Calculated properties

r2SCAN gives the point defect V_O⁰ in Co₅O₈ [C2/m, #12] (O-rich) a formation energy of 2.44 eV. r2SCAN predicts that the point defect V_Bi⁰ in sillenite Bi₁₂GeO₂₀ (Bi-rich) has a formation energy of 5.51 eV. r2SCAN predicts that a neutral O vacancy in Na2Ti6O13 [C2/m] (O-rich) has a formation energy of 5.43 eV. r2SCAN gives the point defect V_Se⁰ in Bi₈K₂Se₁₃ [C2/m, #12] (Se-rich) a formation energy of 1.61 eV. HSE06+D3 predicts that the point defect V_S⁰ in In₃AgAs₂S₂ [P4̄m2, #115] (S-rich) has a formation energy of 2.27 eV. r²SCAN+rVV10 predicts that a neutral Cd vacancy in Cd3Te2S [P3m1] (Cd-rich) has a formation energy of 2.32 eV. r2SCAN predicts that the point defect V_Se⁰ in As₂TeSe₂ [P2₁/c, #14] (Se-rich) has a formation energy of 0.89 eV. r2SCAN predicts that a neutral N vacancy in LaHfN2 [R-3m] (N-rich) has a formation energy of 3.83 eV. r2SCAN gives a neutral Ca vacancy in Ca2MgAg3 [P21/m] (Ca-rich) a formation energy of 1.98 eV. r²SCAN+U predicts that the point defect V_O⁰ in Ni₅GeO₁₀B₂ [Pnma, #62] (O-rich) has a formation energy of 4.97 eV. r2SCAN predicts that the point defect V_Cu⁰ in ZnCu₂GeTe₃S [P1, #1] (Cu-rich) has a formation energy of 0.19 eV. r2SCAN predicts that the point defect V_Zr⁰ in ordered PbZr₀.₅Ti₀.₅O₃ [I4mm, #107] (Zr-rich) has a formation energy of 12.54 eV. r2SCAN gives the point defect V_N⁰ in HfSc₄N₅ [I4/m, #87] (N-rich) a formation energy of 4.50 eV. r2SCAN predicts that the point defect V_O⁰ in RuCa₂BaO₅ [Immm, #71] (O-rich) has a formation energy of 4.06 eV. r2SCAN gives a neutral O vacancy in YNiO3 [Pnma] (O-rich) a formation energy of 2.85 eV. r²SCAN+U predicts that the point defect V_O⁰ in NiNd₂BaO₅ [Immm, #71] (O-rich) has a formation energy of 5.07 eV. r2SCAN predicts that a neutral Zn vacancy in MgZnSnO4 [P4122] (Zn-rich) has a formation energy of 7.41 eV. r2SCAN predicts that a neutral S vacancy in RbAg2SbS4 [P3221] (S-rich) has a formation energy of 0.65 eV. r2SCAN gives the point defect V_N⁰ in Ti₈N₅ [R3̄m, #166] (N-rich) a formation energy of 4.22 eV. r²SCAN+rVV10 predicts that the point defect V_Ag⁰ in AgSbSe [Pnma, #62] (Ag-rich) has a formation energy of 0.00 eV. r2SCAN predicts that the point defect V_K⁰ in Au₃K₃Sb₂ [R3̄m, #166] (K-rich) has a formation energy of 2.02 eV. r²SCAN+rVV10 gives the point defect V_Te⁰ in defect chalcopyrite mercury gallium telluride (Te-rich) a formation energy of 1.95 eV. r2SCAN predicts that a neutral S vacancy in Sc3InS6 [C2/c] (S-rich) has a formation energy of 2.83 eV. r2SCAN predicts that the point defect V_N⁰ in Y₂CaNS₂ [P3̄m1, #164] (N-rich) has a formation energy of 4.28 eV.